r2SCAN molecular dynamics run on F-exchanged hydroxylated monoclinic HfO2(-111) slab with 2.3 terminal and 2.3 bridging OH nm⁻² and 3.1 F nm⁻² in place of OH, recoil ejection of HfF from the surface, Hf at z_top − 2.01 Å (z_top = highest atom), HfF kicked as one unit along the outward normal with its shared ligands, bonded to the surface via 6 Hf-O and 1 F-Hf, A = 1.31 nm², T = 0 K, 20.18 eV recoil, single trajectory, fragment = kicked atoms + ligands that went with them − any that came off (remark: may be off, as the trajectory didn't conserve energy well) finished: magnetic moment within the departing fragment's atomic spheres (at 11.8 fs) = 0.00 μB, magnetic moment within the departing fragment's atomic spheres (at 25.3 fs) = 0.00 μB, magnetic moment within the departing fragment's atomic spheres (at 38.8 fs) = 0.00 μB, magnetic moment within the departing fragment's atomic spheres (at 56.8 fs) = 0.00 μB, magnetic moment within the departing fragment's atomic spheres (at 75.95 fs) = 0.00 μB, magnetic moment within the departing fragment's atomic spheres (at 101.45 fs) = 0.00 μB